Calculated properties

## K2BC3N3 in Fdd2
r²SCAN results
electrons per atom (filled shells, N 2p): 3.7
band centre from the valence band top (filled shells, N 2p): -4.93 eV

## CdO3Zn2 in Cc
r²SCAN results
electrons per atom (filled shells, Cd 4d): 9.9
band centre from the valence band top (filled shells, Cd 4d): -6.96 eV
electrons per atom (filled shells, Zn 3d): 9.9
band centre from the valence band top (filled shells, Zn 3d): -4.55 eV
electrons per atom (filled shells, O 2p): 5.4
band centre from the valence band top (filled shells, O 2p): -2.74 eV